First-principles data

According to r2SCAN+U+rVV10, MnMgF4 [I41md, no. 109] has a mean atomic volume of 11.9 Å³/atom. At the r²SCAN level, sulvanite-type copper tantalum sulfide shows a mean atomic volume of 20.7 Å³/atom. At the r2SCAN+rVV10 level, Rb3SbBrCl5 [P1, no. 1] shows a mean atomic volume of 34.5 Å³/atom. At the r2SCAN+rVV10 level, Li4Ca3SnBi2 [I4mm] shows a mean atomic volume of 24.5 Å³/atom.